Simulation summary

Task: estimate the r²SCAN + harmonic transition-state theory result for a Si dangling bond (backed by two Si and one Ge, a model of the Pb1 centre) near the interface of SiO2 on Si0.5Ge0.5(001) strained to Si (1.0 Å into the Si0.5Ge0.5 from interface 1, total charge 0, reaction: Si-H → bare Si + H on a nearby anion) (remark: one path at one site in one model; only H's modes are counted, with one too many at the saddle; no tunnelling; the same calculation in HSE06 missed its lab check).
Answer: H/D KIE for the forward step at 125 °C 0.6, H/D KIE for the forward step at 400 °C 0.8, reverse H/D kinetic isotope effect at 125 °C 1.2 and reverse H/D kinetic isotope effect at 400 °C 1.1

Q: What does r²SCAN + harmonic transition-state theory give for an O dangling bond (backed by one Si) near the interface of SiO2 on the polar faces of 4H-SiC (3.3 Å into the amorphous SiO2 from interface 1, the Si face, (0001), of 4H-SiC against SiO2, total charge +1, reaction: among the atoms of O-H + H on an anion, a step that breaks Si-C, O-H and O-H and forms C-H and O-H) (remark: one path at one site in one model; a more direct path may be much lower; an end point may not be fully relaxed; more than one step, with one saddle converged; only H's modes are counted; no tunnelling; the same calculation in HSE06 missed its lab check)?
A: The H/D KIE for the forward step at 125 °C is 4.0 and the H/D KIE for the forward step at 400 °C is 2.3.